First-principles data

crystal; space group; system; method; remark; result
galena (lead(II) sulfide); No. 225; barium substituting for lead, chemical potentials referenced to the elemental phases; rev-vdW-DF2 with HSE06 band edges; not checked against measurements; "midgap formation energy -3.19 eV; defect charge state q (EF at midgap) 0.00 e"
MgZn₃Se₄; No. 215; titanium substituting for zinc, ordered compound, μi set to the pure elements; rev-vdW-DF2 with HSE06 band edges; not checked against measurements; "midgap formation energy 0.03 eV; defect charge state q (EF at midgap) 1 e"
In₃AlAs₄; No. 215; gold substituting for aluminum, ordered compound, μi set to the pure elements; HSE06; not checked against measurements; "midgap formation energy 2.80 eV; defect charge state q (EF at midgap) -1 e; formation energy in the -1 charge state with the Fermi level at the valence band maximum 3.32 eV; formation energy in the -2 charge state with the Fermi level at the valence band maximum 4.11 eV"
zinc-blende aluminium phosphide; No. 216; barium substituting for aluminum, chemical potentials referenced to the elemental phases; rev-vdW-DF2 with HSE06 band edges; "not converged with the cell's size; not checked against measurements"; "midgap formation energy 2.43 eV; defect charge state q (EF at midgap) 0.00 e"
YAG (yttrium aluminum garnet); -; bismuth substituting for yttrium, chemical potentials referenced to the elemental phases; HSE06; "a hybrid suits this metal reservoir poorly; not checked against measurements"; "midgap formation energy 7.25 eV; defect charge state q (EF at midgap) 0.00 e; formation energy in the +2 charge state with the Fermi level at the valence band maximum 4.75 eV; formation energy in the +1 charge state with the Fermi level at the valence band maximum 5.85 eV; formation energy in the 0 charge state with the Fermi level at the valence band maximum 7.25 eV"
zinc-blende ZnTe; -; rhodium substituting for zinc, chemical potentials referenced to the elemental phases; HSE06; "a hybrid suits this metal reservoir poorly; not checked against measurements"; "midgap formation energy 1.56 eV; defect charge state q (EF at midgap) -1 e; formation energy in the +1 charge state with the Fermi level at the valence band maximum 1.49 eV; formation energy in the 0 charge state with the Fermi level at the valence band maximum 1.58 eV; formation energy in the -1 charge state with the Fermi level at the valence band maximum 2.72 eV"
Al₈SbAs₇; No. 216; titanium substituting for aluminum, ordered alloy, 16e, As×4 at 2.48 Å on average, atoms exchanged with elemental reservoirs; r²SCAN with HSE06 band edges; not checked against measurements; "midgap formation energy 0.71 eV; defect charge state q (EF at midgap) 0.00 e"
monoclinic arsenic selenide; No. 14; gold at an interstitial site, chemical potentials referenced to the elemental phases; HSE06; "a lower state may be missing; not checked against measurements"; "midgap formation energy 0.75 eV; defect charge state q (EF at midgap) 1 e; formation energy in the +3 charge state with the Fermi level at the valence band maximum -0.30 eV; formation energy in the +1 charge state with the Fermi level at the valence band maximum -0.27 eV; formation energy in the -1 charge state with the Fermi level at the valence band maximum 2.87 eV"
GaAlSb2; P-4m2; Na on Ga's site, an ordered alloy, with the pure elements as reservoirs; rev-vdW-DF2 with HSE06 band edges; not checked against measurements; "midgap formation energy 1.61 eV; defect charge state q (EF at midgap) -2 e"
Al₄Sb₃As; No. 215; lithium at an interstitial site, ordered compound, μi set to the pure elements; rev-vdW-DF2 with HSE06 band edges; "a lower state may be missing; not checked against measurements"; "midgap formation energy -0.61 eV; defect charge state q (EF at midgap) 1 e"
rhombohedral BTO; -; silver substituting for titanium, chemical potentials referenced to the elemental phases; rev-vdW-DF2 with HSE06 band edges; not checked against measurements; "midgap formation energy 9.99 eV; defect charge state q (EF at midgap) -2 e"
Ga₇AlAs₈; No. 216; strontium substituting for gallium, ordered alloy, Wyckoff 24g, coordinated by 4 As at an average 2.46 Å, chemical potentials set to the elemental phases (all Δμ = 0); rev-vdW-DF2 with HSE06 band edges; "not converged with the cell's size; not checked against measurements"; "midgap formation energy 1.02 eV; defect charge state q (EF at midgap) -1 e"
Ge₄SeS₃; No. 2; tantalum substituting for germanium, ordered alloy phase, Wyckoff 2i, CN = 3 (S), d_avg = 2.44 Å, growth giving the lowest defect E_f, element-referenced chemical potentials Ta: -2.44 eV, Ge: 0 eV; r²SCAN+rVV10 with HSE06 band edges; not checked against measurements; midgap formation energy 3.00 eV
InAlP₂; No. 115; argon at an interstitial site, chemical potentials referenced to the elemental phases; r²SCAN with HSE06 band edges; "a lower state may be missing; not checked against measurements"; "midgap formation energy 4.71 eV; defect charge state q (EF at midgap) 0.00 e"
rock-salt lead(II) selenide; No. 225; oxygen at an interstitial site, chemical potentials referenced to the elemental phases; HSE06; "a lower state may be missing; not checked against measurements"; "midgap formation energy -0.11 eV; defect charge state q (EF at midgap) -2 e; formation energy in the 0 charge state with the Fermi level at the valence band maximum 0.13 eV; formation energy in the -2 charge state with the Fermi level at the valence band maximum 0.61 eV"
InAl₃P₄; No. 215; rhenium substituting for aluminum, ordered compound, μi set to the pure elements; rev-vdW-DF2 with HSE06 band edges; not checked against measurements; "midgap formation energy 3.49 eV; defect charge state q (EF at midgap) 0.00 e"